Computed values

compound & space group & method & average volume per atom [Å³ per atom] \\
\hline
Mg2Pb2AsP3 & #5 & r2SCAN+rVV10 & 27 \\
Zr2RuGa3 & #6 & r²SCAN & 17 \\